Compound, System, Functional, Stretched C-H bond length in the TS geometry (bond breaking) [angstrom], "Rigid-slab imaginary frequency at the first-order saddle point, given as a positive number [cm^-1]", Transition-state net Bader charge of the adsorbate [e], Change in forward activation energy on including zero-point energy [eV]
surface reaction (CH₃)₃CNH₂_ads → CH₃C(CH₂)(CH₃)NH₂_ads + H_ads on Ru(0001) with 7.9 × 10¹⁴ cm⁻² of preadsorbed CO, A = 1.02 nm², rev-vdW-DF2, 1.60, 941, 0.14, -0.15
reaction Rh(EtCp)(chd)* → Rh(cyclo[C(CHCH3)CHCHCHCH])(chd)* + H* on Rh(211) precovered with 7.9 NH per nm², "1.78 nm² cell, chd: 1,3-cyclohexadiene", rev-vdW-DF2, 1.60, 784, -0.07, -0.12